Calculated properties

| compound | method | remark | result |
|---|---|---|---|
| HCO(ads) → CO(ads) + H(ads) on the Rh(211) surface | harmonic transition-state theory on rev-vdW-DF2 | this method missed its lab check on barriers | log10 of the forward rate coefficient in s⁻¹ at 200 °C 13.0; log10 of the forward rate coefficient in s⁻¹ at 300 °C 13.1; log10 of the forward rate coefficient in s⁻¹ at 400 °C 13.1; base-10 logarithm of the per-site reverse rate constant in s⁻¹ at 300 °C and unit coverages 2.6 |
| the reaction SiCl3CH2CHCH2* → CH2CHCH2* + SiCl3* on Si-terminated MnP-type RhSi(011) (axes b < a < c) | harmonic transition-state theory on rev-vdW-DF2 | this method missed its lab check on barriers | log10 of the forward rate coefficient in s⁻¹ at 200 °C 0.7; log10 of the forward rate coefficient in s⁻¹ at 300 °C 3.0; log10 of the forward rate coefficient in s⁻¹ at 400 °C 4.7; base-10 logarithm of the per-site reverse rate constant in s⁻¹ at 300 °C and unit coverages -4.9; log10 of the fraction of gas-phase collisions with the surface that lead to reaction at 300 °C -7.1 |
| CH3NH2(ads) → CH3NH(ads) + H(ads) on the W(110) surface | harmonic transition-state theory on r2SCAN+rVV10//rev-vdW-DF2 | the same calculation in rev-vdW-DF2 missed its lab check on barriers | log10 of the forward rate coefficient in s⁻¹ at 200 °C 5.5; log10 of the forward rate coefficient in s⁻¹ at 300 °C 6.8; log10 of the forward rate coefficient in s⁻¹ at 400 °C 7.7; base-10 logarithm of the per-site reverse rate constant in s⁻¹ at 300 °C and unit coverages -2.4; log10 of the fraction of gas-phase collisions with the surface that lead to reaction at 300 °C 0.0 |
| surface reaction SiFI2(ads) → SiI2(ads) + F(ads) on C49-TiSi2(021) with Si termination (lattice parameters a < c < b) | harmonic transition-state theory on optB88-vdW//rev-vdW-DF2 | the same calculation in rev-vdW-DF2 missed its lab check on barriers; the surface itself rearranges; only an estimate, as no saddle converged | log10 of the forward rate coefficient in s⁻¹ at 200 °C 6.4; log10 of the forward rate coefficient in s⁻¹ at 300 °C 7.5; log10 of the forward rate coefficient in s⁻¹ at 400 °C 8.3 |